| Crystal | Symmetry | Case | Method | Result |
|---|---|---|---|---|
| monoclinic zirconium titanium telluride ZrTiTe4 | P2/m, #10 | - | r2SCAN meta-GGA | net moment 0.00 μB/atom |
| monoclinic C2La2N4O | C2/c, #15 | - | r2SCAN meta-GGA | density 4.96 g/cm³; energy above competing phases -2 meV/atom; cohesive energy 6.48 eV/atom |
| trigonal N6Re3Si2W3 | P3m1, #156 | - | r2SCAN meta-GGA | net moment 0.00 μB/atom |
| rhombohedral potassium lead fluoride KPbF3 | R3c, #161 | - | HSE06 hybrid DFT | calculated band gap 5.42 eV |
| CaRh6As4 | P-6m2 | - | DFT (PBE) | net moment 0.00 μB/atom |
| Ca2LaH7 | P3m1 | - | r2SCANh | net moment 0.00 μB/atom |
| tetragonal Mn2ORb2Se2 | I4/mmm, #139 | - | r2SCAN meta-GGA | largest atomic moment 4.09 μB; magnetisation 0.00 T; lead of parallel spins over the best other order -85 meV per magnetic atom |
| orthorhombic lanthanum rhodate | Pnma, #62 | gap: HSE06, wavelength: 589, thickness: 500 | r2SCAN with independent particles and HSE06's gap, where absorption reaches 1 per μm | photon energy at which absorption reaches 1 per μm 2.34 eV |